Simulation summary

Q: What does r²SCAN+rVV10 give for cubic platinum(100) on cubic lithium hydride (100), fit 2?
A: The smallest cross-interface atomic separation is 1.62 Å and the interface dipole barrier is 2.71 eV.

Q: What does r²SCAN+rVV10 give for hexagonal Pt2Ge(10-10) on cubic beryllium sulfide (100)?
A: The smallest cross-interface atomic separation is 2.25 Å and the interface dipole barrier is 0.0102 eV.

Task: estimate the r²SCAN+rVV10 result for hexagonal ruthenium(10-10) on hexagonal beryllium oxide (10-10).
Answer: smallest cross-interface atomic separation 2.13 Å and interface dipole barrier 0.935 eV

Q: What does r²SCAN+rVV10 give for hexagonal lanthanum(0001) on cubic calcium fluoride (111), fit 2?
A: The smallest cross-interface atomic separation is 2.52 Å and the interface dipole barrier is 1.27 eV.

Task: estimate the r²SCAN+rVV10 result for trigonal calcium iodide (0001) on cubic carbon(111).
Answer: smallest cross-interface atomic separation 3.09 Å

Q: What does r²SCAN+rVV10 give for tetragonal tin(100) on monoclinic gallium oxide (100)?
A: The smallest cross-interface atomic separation is 3.01 Å and the interface dipole barrier is -0.101 eV.

Task: estimate the r²SCAN+rVV10 result for P21/m Ir4Si5(100) on Fm-3m ZrO2(111).
Answer: smallest cross-interface atomic separation 1.71 Å and interface dipole barrier 1.00 eV

Task: estimate the r²SCAN+rVV10 result for orthorhombic calcium zirconate (010) on orthorhombic strontium bismuth tantalate (100).
Answer: smallest cross-interface atomic separation 2.29 Å and interface dipole barrier -3.41 eV

Task: estimate the r²SCAN+rVV10 result for cubic Co2MnSi(111) on cubic cadmium fluoride (111).
Answer: smallest cross-interface atomic separation 1.99 Å and interface dipole barrier -0.645 eV

Task: estimate the r²SCAN+rVV10 result for P63/mmc NiSb(10-10) on P21/c HfO2(10-1), fit 2.
Answer: smallest cross-interface atomic separation 2.06 Å and interface dipole barrier 0.561 eV

Task: estimate the r²SCAN+rVV10 result for Fm-3m Cu(100) on Fm-3m LiF(100).
Answer: smallest cross-interface atomic separation 2.66 Å and interface dipole barrier 0.986 eV

Q: What does r²SCAN+rVV10 give for I4/mcm Ta2Ni(110) on P42/mnm ZnF2(101)?
A: The smallest cross-interface atomic separation is 2.11 Å and the interface dipole barrier is -0.924 eV.

Q: What does r²SCAN+rVV10 give for hexagonal LiPd(10-11) on hexagonal aluminum nitride (11-20)?
A: The smallest cross-interface atomic separation is 1.88 Å and the interface dipole barrier is -0.375 eV.

Q: What does r²SCAN+rVV10 give for Fm-3m Pt(100) on Pnma LaLuO3(100)?
A: The smallest cross-interface atomic separation is 2.06 Å and the interface dipole barrier is 1.94 eV.

Q: What does r²SCAN+rVV10 give for cubic copper(100) on cubic cadmium oxide (100)?
A: The smallest cross-interface atomic separation is 2.22 Å and the interface dipole barrier is 0.509 eV.

Q: What does r²SCAN+rVV10 give for monoclinic tantalum diarsenide (100) on rhombohedral boron subarsenide (10-11)?
A: The smallest cross-interface atomic separation is 2.03 Å and the interface dipole barrier is -0.0574 eV.